Calculated properties

When Si1 Te2 [I-42d, #122] is calculated with AFQMC on the volume (with the RPA's size correction and r²SCAN's curve), the volume from auxiliary-field quantum Monte Carlo is 32.63 Å³ per atom and the B$_{AFQMC}$ is 19 GPa.